normal spinel MgAl₂O₄, Si on the O site by r²SCAN (remark: this charge state isn't settled) -> QTAIM charge of the Si atom with the defect in the +5 charge state 2.74 e, QTAIM charge of the Si atom with the defect in the +4 charge state 1.68 e, QTAIM charge of the Si atom with the defect in the +1 charge state -0.82 e, QTAIM charge of the Si atom with the defect in the 0 charge state -1.47 e, QTAIM charge of the Si atom with the defect in the -1 charge state -2.13 e, QTAIM charge of the Si atom with the defect in the -2 charge state -2.77 e
H-terminated diamond(001)-(2×1), neutral Si atom on C's site, 1.01 nm² cell by r²SCAN+rVV10 -> Bader partial charge on silicon in the 6th atomic layer 3.07 e, Bader charge of the Si atom (in the ninth atomic layer) 3.07 e
amorphous SiO₂ bearing 1.4 free OH groups per nm², top Si atom (originally bonded to 4 O) carrying 3 dmae (the surface has 3 H on its O atoms; dmae = 2-dimethylaminoethoxide), 1.45 nm² cell by r²SCAN+rVV10 (remark: a state is an ion pair, not a neutral adsorbed molecule; another Si also takes a fifth neighbour, which the equation doesn't show; crowded by its periodic images; one patch of a glass that a learned potential made; the site is in a strained three-membered ring; the surface is metastable, as it has a lower form) -> Bader atomic charge of Si 3.33 e, Σq_Bader over the ligands -2.35 e, outward relaxation of the Si atom 2.52 Å, remaining surface coordination of the Si atom, ligands excluded 0